First-principles data

unsupported (001) nanosheet comprising 6 cationic layers of antipolar Pbca-ZrO$_2$, Miller indices based on a 10.1 × 5.3 × 5.1 Å unit cell, unpassivated, 2 Al_Zr + 1 V_O per 53 Å² cell, Al in the first subsurface cation layer by LDA on r2SCAN+rVV10 geometries (remark: not checked against measurements; includes a lasting rearrangement of the host) -> solution energy (taking up corundum and giving off monoclinic ZrO2) 0.746 eV per Al, change on doping in the vacuum-level step (face near the dopants minus far face) 1.02 eV
unsupported 6-cation-layer HfO$_2$ (111) slab cleaved from the monoclinic P21/c phase, clean surfaces, 2 Al substituting for Hf and 1 O vacancy per 49 Å² cell, dopants in the central layers by LDA on r2SCAN+rVV10 geometries (remark: not checked against measurements) -> solution energy (taking up corundum and giving off monoclinic HfO2) 1.575 eV per Al, magnitude of the change on doping in the vacuum-level step 0.43 eV